First-principles data

cubic MgCd3Te4 [#215] by derived from HSE06, and from the study of doping limits (r2SCAN+rVV10, against HSE06's band edges) -> Fermi energy range ΔE_F between the two doping limits 1.19 eV